Simulation summary

titanium vanadium germanide TiVGe (space group P4/nmm), (001) facet, slab thickness = 14.0 Å | GGA-PBEsol | net magnetization 0.2 μ_B/atom